DFT results

Formula	Space group	Method	Remark	Result	lab value
AuAlSnSe4	#82	r2SCAN	-	elastic stiffness c13 31.08 GPa; elastic stiffness c33 53.35 GPa; elastic stiffness c44 14.28 GPa; Poisson's ratio (Voigt–Reuss–Hill average) 0.330; polycrystalline longitudinal sound velocity 3.032 km s⁻¹; S-wave velocity of the polycrystalline material 1.527 km s⁻¹	-
SnC (tin carbide)	#160	r2SCAN	-	theoretical E_gap 1.04 eV	-
SrMg5	#191	LDA+U	-	density of states N(E) averaged over approximately EF ± 0.2 eV 0.559 states/eV per atom	-
C30H16N9	#2	LDA	doubtful: it includes the strain energy of another functional's geometry	formation enthalpy 0.18 eV atom⁻¹	-
PbGe4	#166	PET-OMAD-S (machine-learned potential)	-	formation enthalpy 0.09 eV atom⁻¹	-
CaLiSeF	P4/nmm	DD-PBE0	-	theoretical minimum direct band gap 4.612 eV	-
Cu2ZnSiSe2Te2	C2	PET-OMAD-S+D3(BJ) (machine-learned potential)	-	bulk modulus B 70 GPa	-
SnSHCl	#160	HSE06+D3(BJ)	-	theoretical E_gap 0.54 eV	-
K6H2ClF3	#8	r2SCAN	-	bulk modulus B 22 GPa	-
NbCrPt14	#2	r2SCAN	-	lattice parameter along the a axis 4.834 angstrom; b lattice parameter 7.352 angstrom; c lattice constant 7.378 angstrom; D_calc 19.54 g/cm^3; ⟨dNN⟩ 2.740 angstrom	-
BiMnO3	R3m	r2SCAN	-	D_calc 8.196 g/cm^3; ⟨dNN⟩ 2.012 angstrom; lattice parameter along the a axis 5.571 angstrom; c lattice constant 7.053 angstrom; average Mn-site bond length (6 nearest neighbors) 2.001 angstrom	BiMnO3 (perovskite): density 8.43 g/cm³ (from unit-cell volume)
Ti5Ir	#123	PBEsol	without LO-TO splitting	highest optical phonon frequency at Γ 314 1/cm	-